{"compound": "C10H6O4N4", "space_group": "Fmmm", "method": "r²SCAN+rVV10", "G-modulus [GPa]": 17.1, "Young modulus [GPa]": 43.9, "Poisson's ratio": 0.28, "calculated density [g/cm^3]": 1.83, "K [GPa]": 19.2, "Ranganathan–Ostoja-Starzewski anisotropy index": 49}
{"compound": "rhombohedral Ag1 Cu3 S3", "space_group": "R3̄", "method": "r2SCAN meta-GGA", "perceptual lightness L*": 43, "redness (a*)": 2, "CIELAB b* (+ yellow, − blue)": -6, "C* (CIELAB color)": 6}